First-principles data

Formula; Case; Theory; Voronoi spin population of the atom [electrons]; s-orbital spin population in the atom's PAW sphere [electrons]; p-orbital spin population in the atom's PAW sphere [electrons]; Integrated d spin density inside the atomic PAW sphere [electrons]
diamond cubic Si; iron at an interstitial site (Fe(i)), charge +1, spin 3/2, about C3v symmetry, nucleus: Si with 4 Si at 2.35 to 2.42 Å and 1 Fe at 2.43 Å, 2.43 Å from the atom with the most spin, mean of 3 alike; DFT-HSE06; 0.038; 0.001; 0.019; -0.003